Calculated properties

PET-MAD-S 1.6 (machine-learned potential) run on Sr2Rh3AgSb4 [P-4m2], neutral Rh vacancy (4-fold site), 30-atom cell, from the pure elements finished: formation energy = 0.17 eV
r2SCAN+D3(BJ)-ATM run on monoclinic CsNaPtAs2 [C2/c, no. 15], V_As (q = 0) defect, 30-atom simulation cell, with respect to the elemental phases (remark: doubtful: it includes the strain energy of another functional's geometry) finished: formation energy = 1.99 eV
HSE run on Al3BN2P2 [P3m1], neutral H interstitial, 32-atom cell, from the pure elements (remark: doubtful: it includes the strain energy of another functional's geometry) finished: formation energy = 0.88 eV
DFT-LDA run on monoclinic ordered Sn0.125Ge0.6875Si0.1875 [Pm, no. 6], Si_Ge (q = 0) defect (site 5 of 11), 32-atom simulation cell, with respect to the elemental phases finished: formation energy = 0.12 eV
r2SCAN+SOC run on tetragonal La6SnBi [P4/mmm, no. 123], Bi_La (q = 0) defect (next to 2 Bi, 8 La and 2 Sn), 32-atom simulation cell, with respect to the elemental phases (remark: doubtful: it includes the strain energy of another functional's geometry) finished: formation energy = -1.11 eV
DFT-LDA run on monoclinic ordered In0.625Al0.375P0.375As0.625 [Pm, no. 6], As_P (q = 0) defect (next to 4 In), 32-atom simulation cell, with respect to the elemental phases (remark: doubtful: it includes the strain energy of another functional's geometry) finished: formation energy = 0.07 eV
GGA-PBEsol run on trigonal In3Ga3As2Sb4 [P3m1, no. 156], As_Ga (q = 0) defect (site 1 of 3), 36-atom simulation cell, with respect to the elemental phases finished: formation energy = 1.39 eV
r2SCAN+SOC run on monoclinic MgCd4HgS6 [Cm, no. 8], Hg_Cd (q = 0) defect (site 2 of 4), 36-atom simulation cell, with respect to the elemental phases (remark: doubtful: it includes the strain energy of another functional's geometry) finished: formation energy = 1.16 eV
HSE run on Mo2V2S3Te5 [P3m1], neutral Te-on-S antisite (site 3 of 3), 36-atom cell, from the pure elements (remark: doubtful: it includes the strain energy of another functional's geometry) finished: formation energy = 0.49 eV
GGA-PBEsol run on triclinic Pb7Se6Te [P-1, no. 2], V_Pb (q = 0) defect (site 4 of 4), 28-atom simulation cell, with respect to the elemental phases finished: formation energy = 2.07 eV
PET-MAD-S 1.6 (machine-learned potential) run on monoclinic Sn2Si6C5Ge3 [Pm, no. 6], V_Si (q = 0) defect (site 3 of 6), 32-atom simulation cell, with respect to the elemental phases finished: formation energy = -1.33 eV
HSE run on Hg4ZnSe2Te3 [Cm], neutral Hg vacancy (site 2 of 4), 30-atom cell, from the pure elements (remark: doubtful: it includes the strain energy of another functional's geometry) finished: formation energy = 1.67 eV
DFT-LDA run on Ti5Ge2Sb [I4/mcm], neutral Sb-on-Ge antisite, 32-atom cell, from the pure elements (remark: doubtful: it includes the strain energy of another functional's geometry) finished: formation energy = 0.42 eV
BEEF-vdW run on tetragonal Zr4CoGa [P4/mcc, no. 124], Ga_Co (q = 0) defect, 24-atom simulation cell, with respect to the elemental phases (remark: doubtful: it includes the strain energy of another functional's geometry) finished: formation energy = -0.39 eV
r2SCAN+SOC run on rhombohedral ordered Ba0.5Sr0.5Zn [R3m, no. 160], Ba_Sr (q = 0) defect, 28-atom simulation cell, with respect to the elemental phases (remark: doubtful: it includes the strain energy of another functional's geometry) finished: formation energy = 0.03 eV
HSE run on orthorhombic MgCuAs [Pnma, no. 62], V_Mg (q = 0) defect (8-fold site), 48-atom simulation cell, with respect to the elemental phases (remark: doubtful: it includes the strain energy of another functional's geometry) finished: formation energy = 1.56 eV
PET-OMAD-S (machine-learned potential) run on Y2Rh5P2 [P4/mmm], neutral H interstitial, 36-atom cell, from the pure elements finished: formation energy = -0.14 eV
HSE run on monoclinic RbNaCuP [P2_1/m, no. 11], Rb_Na (q = 0) defect, 32-atom simulation cell, with respect to the elemental phases (remark: doubtful: it includes the strain energy of another functional's geometry) finished: formation energy = 0.44 eV
r2SCAN+SOC run on monoclinic HfTa3V4C8 [Pm, no. 6], Hf_Ta (q = 0) defect (site 1 of 3), 32-atom simulation cell, with respect to the elemental phases (remark: doubtful: it includes the strain energy of another functional's geometry) finished: formation energy = -0.62 eV
HSE run on SrPd2GeP [I4mm], neutral P vacancy, 25-atom cell, from the pure elements (remark: doubtful: it includes the strain energy of another functional's geometry) finished: formation energy = 1.90 eV
PET-OMat-S (machine-learned potential) run on Ti6VMoC4 [R3m], neutral C vacancy (next to 6 Ti), 24-atom cell, from the pure elements finished: formation energy = 2.32 eV
GGA-PBEsol run on trigonal Sr6ZnBi2 [P31m, no. 157], V_Sr (q = 0) defect (4-fold site), 27-atom simulation cell, with respect to the elemental phases finished: formation energy = 0.71 eV
HSE run on orthorhombic TiMo5PtAl [Pmm2, no. 25], Al_Ti (q = 0) defect, 32-atom simulation cell, with respect to the elemental phases (remark: doubtful: it includes the strain energy of another functional's geometry) finished: formation energy = 0.52 eV
GGA-PBEsol run on orthorhombic BaCa2Au2 [Cmc2_1, no. 36], V_Au (q = 0) defect (7-fold site), 30-atom simulation cell, with respect to the elemental phases finished: formation energy = 1.46 eV